Computed values

- WZrS2Te2 [P-6m2], on the lattice of WReS2Te2: DFT-PBE density of states within about 0.2 eV of the Fermi energy 0.698 states/eV per atom
- Fe2SeTe, sheet: DFT-PBE (remark: doubtful) density of states within about 0.2 eV of the Fermi energy 0.404 states/eV per atom, spin polarisation in the vicinity of the Fermi level -30.07 %